Within GGA-PBEsol, ordered Ge₀.₁₂₅Si₀.₈₇₅ in P4̄m2 is found to have a calculated Eg of 0.44 eV. Ni₃Sb in Pmmn was studied in LAK, where its calculated Eg equals 0.00 eV.